| crystal | case | method | remark | reaction energy from isolated reactants to isolated products [eV] |
|---|---|---|---|---|
| SiO2 on Si(110) | Si dangling bond (backed by three Si, a centre of the Pb family) near the interface, 0.7 Å into the Si from interface 2, total charge 0, reaction: Si• + HF → Si-F + H | r2SCAN meta-GGA | one path at one site in one model; an end point may not be fully relaxed; not checked against measurements | 0.49 |
| As dangling bond (back-bonded to two Ga and one Al) near the Al2O3/As-terminated GaAs(001) interface | 1.0 Å into the GaAs from interface 2, the lower As-terminated (001) face of GaAs against Al2O3, total charge 0, reaction: As-H + HF → As-F + H2 | r2SCAN meta-GGA | one path at one site in one model; an end point may not be fully relaxed; not checked against measurements | -0.48 |